DFT results

With HSEsol, we obtain for InGaTe₂ (P3m1, No. 156) (-2.4% equibiaxial strain in (0001)) a calculated band-gap energy of 1.11 eV.